{"formula": "gaseous CF2I2⁻", "case": "doublet, anion of: difluorodiiodomethane", "xc": "ωB97X-D3(BJ)", "lowest Hirshfeld spin population on one I atom": 0.36, "highest Hirshfeld spin population on one I atom": 0.37}